Task: estimate the r2SCAN+rVV10 with HSE06 band edges result for Zn on Te's site in MgZn2Te3 (Cc) (site 4a at 0.37 0.24 0.63, in the growth that favours it most).
Answer: ΔH_f (E_F = E_VBM + E_g/2) 2.75 eV

Task: estimate the r2SCAN+rVV10 with HSE06 band edges result for the S_Tl defect in triclinic Tl2SiS3 (P-1) (site 2i at 0.06 0.11 0.17, in the growth that favours it most).
Answer: ΔH_f (E_F = E_VBM + E_g/2) 0.95 eV

Task: estimate the r²SCAN result for the (0 1 0) surface plane of orthorhombic CaMoO3 (Pnma) (outermost layer CaO, subsurface O).
Answer: work function 1.79 eV

Task: estimate the r2SCAN+rVV10 result for the V_Sc (q = 0) defect in rhombohedral Bi3ScS6 (R-3) (site 3b at 0 0 0.5, Sc-rich).
Answer: formation energy before relaxation 9.37 eV and change in net magnetic moment 1 Bohr magnetons

Q: What does r²SCAN give for the (2 0 -1) surface plane of monoclinic Sr3Zn3Al (C2/m) (outermost layer Sr, subsurface 2 Sr)?
A: The mean in-plane tensile surface stress is 0.7 N/m.

Task: estimate the r²SCAN result for migration of the B interstitial in tetragonal strontium titanium trioxide (I4/mcm) (tetragonal, q=+3).
Answer: energy barrier for three-dimensional migration 1.87 eV

Task: estimate the HSE06 result for the (1 1 0) surface plane of cubic NiGaCr4S8 (F-43m) (outermost layer S (out of CrS2), subsurface CrS (out of CrS2), NiGaCr2S4 and CrS2, from the bulk band edges).
Answer: ionization potential 6.02 eV

Task: estimate the r2SCAN+rVV10 result for the (1 1 0) surface plane of orthorhombic BaSrCa2S4 (Imma) (outermost layer BaSrCa2S4, subsurface BaSrCa2S4, from the bulk band edges).
Answer: ionization potential 4.75 eV

Task: estimate the r²SCAN result for the (0 0 1) surface plane of tetragonal PrFeGe3 (I4mm) (outermost layer 2 Ge, subsurface Fe and, on the other side, outermost layer Ge, subsurface Pr).
Answer: average surface energy 1.06 J m-2 and isotropic part of the mean tensile surface stress 1.3 N/m

Q: What does r²SCAN give for the (0 0 1) surface plane of orthorhombic ScFeSi (Pnma) (outermost layer Sc, subsurface Si)?
A: The outward relaxation of surface Sc atoms relative to the slab center is -0.01 Å.

Q: What does r2SCAN+rVV10 with HSE06 band edges give for the Ge_As defect in orthorhombic InAsS3 (Cmc2_1)?
A: The emission bandwidth at 300 K for electron capture by a center of charge 0 is 0.36 eV.

Q: What does r2SCAN with HSE06 band edges give for the H_i defect in monoclinic Al2Ge2O7 (C2/c)?
A: The unpaired-electron count n_unp at a net charge of +1 is 0.00, the unpaired-electron count n_unp at a net charge of 0 is 1 and the unpaired-electron count n_unp at a net charge of -1 is 0.00.

Q: What does r²SCAN give for the (1 0 1) surface plane of orthorhombic ZrFe5P3 (Pnma) (outermost layer ZrFe, subsurface Fe and, on the other side, outermost layer P, subsurface Fe and ZrP)?
A: The average surface energy is 1.97 J m-2 and the isotropic part of the mean tensile surface stress is 0.1 N/m.

Q: What does r2SCAN+rVV10 give for HfSnF6 (P2/c)?
A: The ionisation energy I of the free-standing layer is 7.12 eV, the E_vac − E_CBM (monolayer) is 1.69 eV, the monolayer thickness t (top to bottom atomic plane) is 4.49 Å, the basal spacing of the crystal is 5.13 Å and the shortest interlayer contact is 2.81 Å.

Task: estimate the r2SCAN+rVV10 result for monoclinic CaAu2F12 (C2).
Answer: calculated monolayer energy gap 2.74 eV and calculated SOC-included band gap E_g of the monolayer 2.65 eV

Task: estimate the HSE06 result for a nearest-neighbor V_C–Al_Si pair in 3C-carborundum (F-43m).
Answer: total magnetic moment in charge state +1 0 Bohr magnetons and total magnetic moment in charge state 0 1 Bohr magnetons

Task: estimate the r²SCAN result for the V_Cu (q = 0) defect in orthorhombic CaCu2O3 (Cmmm) (Cu-rich).
Answer: formation energy before relaxation 3.09 eV and change in net magnetic moment 1 Bohr magnetons

Q: What does HSE06 give for a nearest-neighbor Ca_Al–Be_Al pair in wurtzite aluminium nitride (P6_3mc) (remark: the host may rearrange around Be_Al–Ca_Al(+2))?
A: The E_bind for E_F at the VBM (positive if bound) is 1.01 eV.

Task: estimate the r²SCAN result for the (1 2 1) surface plane of orthorhombic PdU2S4 (Fdd2) (outermost layer U, subsurface 3 S, from the bulk band edges).
Answer: CBM depth below vacuum 4.17 eV

Task: estimate the r2SCAN with HSE06 band edges result for the Ag_Mg defect in tetragonal AgMg2InS4 (I-42m).
Answer: transition level ε(0/−) measured from the VBM 1.15 eV and transition level ε(0/−) measured down from the CBM 1.67 eV

Q: What does r2SCAN+rVV10 with HSE06 band edges give for the H_i defect in monoclinic As2Se2S (C2/m)?
A: The transition level ε(+/−) measured from the VBM is 0.83 eV and the transition level ε(+/−) measured down from the CBM is 0.27 eV.

Task: estimate the r2SCAN+rVV10 result for the (3 0 -1) surface plane of monoclinic HgCdTe2 (Cm) (outermost layer HgCdTe2, subsurface HgCdTe2, from the bulk band edges).
Answer: ionization potential 5.25 eV

Q: What does r²SCAN give for the (01-12) surface plane of rhombohedral vanadium aluminium carbide (R3m) (outermost layer Al, subsurface V)?
A: The work function is 4.27 eV.

Q: What does HSE06 give for the (1 0 0) surface plane of orthorhombic cobalt phosphoselenide (Pbca) (outermost layer PSe, subsurface Co, from the bulk band edges)?
A: The CBM depth below vacuum is 4.29 eV.